crystal	system	functional	remark	result
Mo(NH)(CO)4 adsorbed on Mo/N-terminated β-Mo2N(001)	-	rev-vdW-DF2	this method missed its lab check; some starts fell apart, so it may be short-lived	formation energy (reference states: Mo(s), CH4(g), H2O(g), NH3(g), H2(g)) 4.10 eV
Cl on O's site in amorphous In-Ga oxide (In:Ga = 1:2)	mean over sites, Fermi level at the conduction band minimum, against ½Cl2 and ½O2	DD-PBE0	a learned potential made the glass; not checked against measurements; some of its traps are shallow in r2SCAN, and may ionise in a larger cell	formation energy in charge state -1 2.87 eV
SiH2Cl adsorbed on Si-terminated ZrSi2(021) (axes c < a < b)	-	r²SCAN+rVV10//rev-vdW-DF2	the same calculation in rev-vdW-DF2 missed its lab check	E_form (ref. SiH4(g), HCl(g), H2(g)) -2.04 eV
a-InGaZnO (In:Ga:Zn = 1:3:6) with one O atom replaced by Cl	at an O site originally bonded to Ga at 1.85 Å, Zn at 1.96 Å, Zn at 2.05 Å, In at 2.63 Å, Fermi level at the conduction band minimum, against ½Cl2 and ½O2	HSE06	a learned potential made the glass; not checked against measurements; one site in one model	formation energy in charge state +1 1.90 eV; formation energy in charge state -1 3.25 eV
SiHCH2CHCH2 adsorbed on Si-terminated MnP-type RhSi(011) (axes b < a < c)	-	optB88-vdW//rev-vdW-DF2	the same calculation in rev-vdW-DF2 missed its lab check	E_form (ref. CH4(g), SiH4(g), H2(g)) 1.29 eV
SiHF2 adsorbed on Ir(111)	-	rev-vdW-DF2	this method missed its lab check	E_form (ref. HF(g), SiH4(g), H2(g)) -3.74 eV
CH3C(CH)CH2 adsorbed on Mo(110)	-	RPBE//rev-vdW-DF2	the same calculation in rev-vdW-DF2 missed its lab check	reaction energy of formation from gaseous CH4 and gaseous H2 3.36 eV
SiCH3 on Al-terminated θ-CuAl2(001)	-	optB88-vdW//rev-vdW-DF2	the same calculation in rev-vdW-DF2 missed its lab check	E_form (ref. CH4(g), SiH4(g), H2(g)) -0.11 eV
surface-bound TaHF4 on aluminum-terminated Al3Ta(110)	-	rev-vdW-DF2	this method missed its lab check	formation energy referenced to solid Ta and gas-phase HF and H2 -6.21 eV
F interstitial in amorphous Ga-Zn-O (Ga:Zn = 1:2)	at a site where it rests at charge -1 as a fluoride ion, with F bonded to Zn at 1.98 Å, Zn at 2.09 Å, Zn at 2.13 Å, Fermi level at the conduction band minimum, against ½F2	r²SCAN	a learned potential made the glass; not checked against measurements; one site in one model; includes a lasting rearrangement of the glass	formation energy in charge state -1 -3.53 eV
interstitial N2 in a-InGaZnO with In:Ga:Zn = 2:2:1	at a site beside a void where it rests at charge 0 as an N2 molecule, with N bonded to no metal, and N bonded to no metal, Fermi level at the conduction band minimum, against N2 gas	r²SCAN	a learned potential made the glass; not checked against measurements; without dispersion; one site in one model	formation energy in charge state 0 0.10 eV
CH3C(CH2)NC(CH3)NCCH3* on the Ni-terminated δ-Ni2Si(100) surface (axes b < a < c)	-	rev-vdW-DF2	this method missed its lab check	E_form (ref. CH4(g), NH3(g), H2(g)) 6.48 eV
interstitial O in amorphous In-Ga-Zn oxide (In:Ga:Zn = 5:1:6)	at a site where it rests at charge 0 as a peroxide ion, with O bonded to Ga at 1.88 Å, Zn at 1.98 Å, and O bonded to Zn at 1.98 Å, Zn at 2.01 Å, Fermi level at the conduction band minimum, against ½O2	HSE06	a learned potential made the glass; not checked against measurements, and a related check on crystals missed; one site in one model; includes a lasting rearrangement of the glass	formation energy in charge state -2 -0.69 eV
CH3NC(CH3)O adsorbed on Ru(10-15)	-	rev-vdW-DF2	this method missed its lab check	E_form using CH4, NH3, H2O and H2 gases as references 1.10 eV
interstitial H near the interface of SiO2 on the polar faces of 4H-SiC	4.6 Å into the 4H-SiC from interface 1, the Si face, (0001), of 4H-SiC against SiO2, bonded to 1 C + 1 Si at charge +1, bonded to 3 Si at charge -1, Fermi level at the VBM of 4H-SiC, against H2 molecules	r²SCAN	one site in one model; its depth differs with its charge; not checked against measurements	defect formation energy in charge state -1 3.67 eV
AlHCl adsorbed on W(110)	-	optB88-vdW//rev-vdW-DF2	the same calculation in rev-vdW-DF2 missed its lab check	E_f relative to Al(s) and HCl(g) -3.11 eV
interstitial H near the interface of HfO2 on In-terminated InP(001)	1.5 Å into the InP from interface 2, the lower cation-terminated (001) face of InP against HfO2, bonded to 1 P at charge +1, bonded to 1 P at charge -1, Fermi level at the VBM of InP, against H2 molecules	HISS	one site in one model; not checked against measurements	defect formation energy in charge state +1 -1.38 eV; defect formation energy in charge state -1 2.47 eV
N_O in amorphous In-Zn oxide (In:Zn = 1:1)	at an O site originally bonded to Zn at 1.93 Å, Zn at 1.95 Å, In at 2.05 Å, Zn at 2.18 Å, Fermi level at the conduction band minimum, against ½N2 and ½O2	HISS	a learned potential made the glass; not checked against measurements, and a related check on crystals missed; one site in one model	formation energy in charge state +1 5.58 eV; formation energy in charge state -1 4.25 eV
fluorine incorporated in place of oxygen in an amorphous InGaZnO4 network quenched at 3 kelvin per picosecond	at an O site originally bonded to Ga at 1.90 Å, Zn at 1.92 Å, Zn at 2.01 Å, In at 2.30 Å, Fermi level at the conduction band minimum, against ½F2 and ½O2	HSE06	a learned potential made the glass; not checked against measurements; one site in one model	formation energy in charge state +1 -0.51 eV
Al(CH3CH(CH2)CH3)F adsorbed on Al-terminated γ-TiAl(110)	-	rev-vdW-DF2	this method missed its lab check	reaction energy to form it from solid aluminum and gaseous CH4, HF and H2 -0.27 eV
F on O's site in amorphous In2O3	at an O site originally bonded to In at 2.05 Å, In at 2.11 Å, In at 2.20 Å, In at 2.23 Å, Fermi level at the conduction band minimum, against ½F2 and ½O2	HSE06 (relaxed in HSE06)	a learned potential made the glass; not checked against measurements; one site in one model; the ion has left its site, so it's more like an interstitial near a neutral vacancy	formation energy in charge state -1 0.80 eV
surface-bound SiClI2 on silicon-terminated CoSi2(111)	-	optB88-vdW//rev-vdW-DF2	the same calculation in rev-vdW-DF2 missed its lab check	E_form using HCl, SiH4, HI and H2 gases as references -3.50 eV
SiBr adsorbed on Si-terminated t-MoSi2(112)	-	rev-vdW-DF2	this method missed its lab check; the surface itself rearranges	E_form (ref. SiH4(g), HBr(g), H2(g)) -1.17 eV
a-InGaZnO (In:Ga:Zn = 2:3:1) with one O atom replaced by F	at an O site originally bonded to Ga at 1.91 Å, Zn at 1.95 Å, Zn at 1.98 Å, In at 2.20 Å, Fermi level at the conduction band minimum, against ½F2 and ½O2	HISS	a learned potential made the glass; not checked against measurements; one site in one model; a lower form of another sort isn't counted	formation energy in charge state +1 0.61 eV